DFT results

Calculations on K1 Na2 (#194) with PET-OMAD-S (machine-learned potential) (remark: without LO-TO splitting) yield a highest-frequency Γ mode without LO–TO splitting of 138 cm⁻¹. Calculations on In2 Sb1 Se1 (#123) with PBEsol yield a density of states within about 0.2 eV of the Fermi energy of 0.328 states/eV per atom and a Fermi-surface average of v_F of 9.753 10⁵ m/s. Calculations on Cs3 O4 V1 (#44) with r2SCAN yield a mean atomic volume of 23.9 Å^3/atom. Calculations on Ge1 Nb1 Ti1 (#139) with PBEsol yield a K_0 of 155 GPa. Calculations on Mg2 S3 Te1 Zn2 (#38) (under an applied pressure of 3 GPa) with HSE06 yield a calculated direct band gap of 2.062 eV. Calculations on F (#87) with HSE06+D3 yield a calculated density of 1.798 g/cm³. As measured, F2 (solid) has a density of 1.9 g/cm³. With M06-SX, we obtain for Cd2 Mg2 S1 Te3 (#38) a calculated energy band gap of 1.96 eV. Calculations on Ti₂AlN MAX phase (-1% uniaxial strain parallel to [11̄00]) with HLE17 yield a density of states within about 0.2 eV of the Fermi energy of 0.512 states/eV per atom. With optB88-vdW, we obtain for C2 Ge5 Sn1 (#160) a ΔH_f of 0.51 eV/atom. With r2SCAN, we obtain for Ba2GeO4 (Fddd) a calculated density of 5.275 g/cm³, an average distance from each atom to its closest neighbor of 2.024 Å, a lattice parameter a of 6.878 Å, a unit cell dimension b of 10.85 Å, a unit-cell edge length c of 13.88 Å and a ⟨d⟩ from the Ge site to its 4 NNs of 1.771 Å. As measured, Ba2GeO4 (orthorhombic, Pnma) has a density of 5.71 g/cm³. Calculations on Ca1 Cs1 Cu1 Se2 (#67) with HSE06 yield a calculated density of 3.788 g/cm³, an average distance from each atom to its closest neighbor of 2.673 Å, a lattice parameter a of 7.551 Å, a unit cell dimension b of 15.77 Å, a unit-cell edge length c of 5.809 Å and a ⟨d⟩ from the Ca site to its 4 NNs of 2.869 Å. Calculations on BaZnO2 (P3121) with HSE06 yield a calculated direct band gap of 3.962 eV. Calculations on AgNiAu3Sn (R3m) with PET-OMat-S (machine-learned potential) yield a highest Γ-point phonon frequency of the simulation cell of 244.7 cm⁻¹. Calculations on Mo1 Nb4 (#87) ((001) biaxial strain, ε = -1%) with PET-OMAD-S (machine-learned potential) yield an energy difference ΔE with respect to the unstrained lattice of 2.678 meV/atom and a mean biaxial stress (tension positive) of -2.529 GPa. With PET-MAD-S 1.6 (machine-learned potential), we obtain for FrCsPb2F6 (Fm-3m) (remark: without LO-TO splitting) a highest-frequency Γ mode without LO–TO splitting of 454 cm⁻¹. With PBEsol, we obtain for Se1 Si1 Zr3 (#63) a mean atomic volume of 20.1 Å^3/atom. With WC, we obtain for Mo1 Ni1 Ru2 (#187) (under an applied pressure of 3 GPa) a mean atomic volume of 13.2 Å^3/atom. With PBEsol, we obtain for Ba2 Li2 Se5 Zr1 (#12) an effective mass of electrons of 0.44 m_0. Calculations on Ba1 La1 N1 O1 (#8) with vdW-DF2 yield a calculated energy band gap of 1.12 eV. With DD-RSH-CAM, we obtain for Ga2 In1 N3 (#119) (remark: doubtful: the k-mesh, or the interpolation on it, may be too coarse) a calculated energy band gap of 1.81 eV. Calculations on Cu4 In2 Sc1 Ti1 (#123) with r2SCAN yield a density of states within about 0.2 eV of the Fermi energy of 0.296 states/eV per atom. With LDA, we obtain for Cl2 Cs2 I2 Sn1 (#139) ((100) biaxial strain, ε = -0.8%) (remark: without LO-TO splitting) a highest-frequency Γ mode without LO–TO splitting of 137 cm⁻¹. Calculations on S2 Te1 (#5) ([001]–[010] shear strain: +2.25%) with r2SCAN+D3(BJ) (remark: doubtful: it relaxed to a cell whose proportions differ from the given one's by over 8%) yield an energy difference ΔE with respect to the unstrained lattice of 0.986 meV/atom and a shearing stress of 0.516 GPa. With r2SCAN, we obtain for Al2 C3 Ga1 Zr6 (#12) ((001) biaxial strain, ε = -1%) a mean atomic volume of 16.9 Å^3/atom.